crystal  symmetry  method  result
P1 Pt6 Tl2  I4/mmm, #139  r2SCAN meta-GGA  volume 17.5 Å³/atom
TiN: the TiN(001) surface with 2 O and 1 H added, and 1 N removed, structure 9b306c  -  Ours   (PBEsol)  energy from the start -0.40 eV
Ce1 P1 Pd1  P6_3/mmc, #194  HSE06 hybrid DFT  calculated band gap 0.00 eV
Hf2 Sb1  I4/mmm, #139  r2SCAN+rVV10  net magnetic moment 0.13 μB/atom